Computed values

[HSE06] Li4HF3 (#221), ε_[111] = -0.75%, uniaxial (remark: doubtful: the differences between the cells may be largely numerical noise or rounding): me* = 1.21 m_0
[r²SCAN] chalcopyrite cadmium silicon arsenide, ε_[001] = -2%, uniaxial: me* = 0.08 m_0
[MVS] Hg3ZnSTe3 (#160): me* = 0.11 m_0
[r²SCAN] HfSn2PtS8 (hafnium tin platinum sulfide) (#12): me* = 0.41 m_0
[vdW-DF2] TlNbO4 (P2/c): me* = 0.89 m_0
[r²SCAN] FrCs2Ag3Sb2 (francium cesium silver antimonide) (#166): me* = 0.41 m_0
[PBEsol] CsNa2P (Pmmn): me* = 0.12 m_0
[HSE06] Ruddlesden-Popper ZrBa2O4 (#139), [001], [100] shear strain component = +3% (remark: doubtful): me* = 0.53 m_0
[r²SCAN] Mg5Se4Te (#87) (remark: doubtful): me* = 0.29 m_0
[r2SCAN+D3(BJ)] C16H6Cl2N4 (#14), pressurized to 1 GPa (remark: doubtful: the cell may not be fully relaxed): me* = 2.04 m_0
[HSE06] SiSn (#82) (remark: doubtful): me* = 0.26 m_0
[r²SCAN] RbKNaSb (P63mc): me* = 0.16 m_0
[r²SCAN] Pb4SrSe4S (#71), ε_biax = -3% in the (100) plane: me* = 0.25 m_0
[HSE06] MgBaC2N4 (#166): me* = 0.70 m_0
[r2SCAN+D3(BJ)] Bi4S2TeSeCl4 (#8): me* = 0.54 m_0
[rVV10] C10H7F2N3O (#2), pressurized to 2 GPa (remark: doubtful): me* = 8.90 m_0
[r²SCAN] rhombohedral perovskite AlBiO3, ε_[11-20] = -2.4%, uniaxial: me* = 0.36 m_0
[HSE06] orthorhombic beryllium silicon nitride (#33): me* = 0.45 m_0
[HSE06+D3] C6HF2N3O6 (C2), at 1.5 GPa: me* = 2.18 m_0
[LDA] magnesium orthogermanate (#12), constrained to the Mg2SnO4 lattice (remark: doubtful: a control may not isolate what it is meant to, or may not be quite as described): me* = 0.32 m_0
[mBEEF] MgTiCl6 (magnesium titanium chloride) (#147): me* = 3.47 m_0
[PBEsol] Cu2MgSiSe4 (#121): me* = 0.11 m_0
[LDA] Li2TaO3 (lithium tantalum oxide) (#12), atomic ordering with C2/m symmetry (remark: doubtful: the gap is so narrow that the bands may be inverted): me* = 1.44 m_0
[HSE06] tetragonal PTO, [110], [001] shear strain component = +2.25% (remark: doubtful): me* = 1.01 m_0